Simulation summary

crystal  space group  case  theory  remark  result
Al4AuNdGe2  R-3m  -1% (10-10) biaxial strain  PBE  -  electron spin polarization in an energy window around EF 69.04 %; largest atomic spin magnetic moment 3.337 μ_B; strain energy Es 1.862 meV atom⁻¹; average of the two in-plane principal stresses (tension taken as positive) -1.485 GPa
Co7Si4  P-6m2  spins ferromagnetic  LDA  -  electron spin polarization in an energy window around EF -12.13 %; largest atomic spin magnetic moment 0.494 μ_B
CaLaMn2O6  Fm-3m  -  PBEsol  doubtful  electron spin polarization in an energy window around EF 24.09 %
CuCrTe2  P4/mmm  -  PBEsol  -  electron spin polarization in an energy window around EF 40.47 %; largest atomic spin magnetic moment 3.425 μ_B
NbRuSr2O6  P4/mmm  -  PW91  doubtful  electron spin polarization in an energy window around EF -47.61 %
VWN2  P4/mmm  -  AM05  doubtful  electron spin polarization in an energy window around EF 12.75 %; largest atomic spin magnetic moment 0.486 μ_B
Co2CuAg  P3m1  -  RPBE  doubtful  electron spin polarization in an energy window around EF -45.69 %
ScMn5Sn2C2  I4/mmm  +1.5% biaxial strain in the (110) plane  PBE  -  electron spin polarization in an energy window around EF -34.36 %; largest atomic spin magnetic moment 2.814 μ_B; strain energy Es 2.537 meV atom⁻¹; average of the two in-plane principal stresses (tension taken as positive) 2.034 GPa
CrRb2F6  Fm-3m  +1% (001) biaxial strain  PBEsol  -  electron spin polarization in an energy window around EF 100 %; largest atomic spin magnetic moment 1.884 μ_B; strain energy Es -0.015 meV atom⁻¹; average of the two in-plane principal stresses (tension taken as positive) 0.254 GPa
Cu3Ti4YO12  Im-3  under uniaxial strain of +1.6% in the [111] direction, other dimensions fixed  PBE  doubtful: the average over energy may be far from the value at the Fermi level itself, and can even change the other way  electron spin polarization in an energy window around EF -74.24 %
Co  Fm-3m  -  r2SCAN  doubtful  electron spin polarization in an energy window around EF -60.65 %
FeCrLi2O4  I-4m2  -  PBE  -  electron spin polarization in an energy window around EF -15.03 %; largest atomic spin magnetic moment 3.672 μ_B